Simulation summary

Crystal, Case, Method, Remark, "Log10 of the net rate per site in s⁻¹, ignoring competing reactions (150 °C)", "Log10 of the net rate per site in s⁻¹, ignoring competing reactions (250 °C)", "Log10 of the net rate per site in s⁻¹, ignoring competing reactions (350 °C)", "Log10 of the net rate per site in s⁻¹, ignoring competing reactions (450 °C)"
Ru(0001) (clean surface), "reaction MoCl5 → MoCl4* + Cl*, in-plane cell area 1.01 nm², pressure of the gas 10 Pa", transition-state theory on rev-vdW-DF2//r²SCAN+rVV10, this method missed its lab check on sticking probabilities, 4.2, 4.1, 4.1, 4.0
amorphous HfO2 with 6.7 OH/nm², "reaction PH3 → PH2* + H*, in-plane cell area 1.19 nm², pressure of the gas 10 Pa", transition-state theory on ωB97M-V//r²SCAN+rVV10, "r2SCAN+rVV10 missed its lab check on sticking probabilities; a lower path may exist; one patch of a glass that a learned potential made; other bonds change too; the product can fall back, so it assumes a further step that takes 1 s; with estimated vibrations", -27.0, -24.1, -22.1, -20.7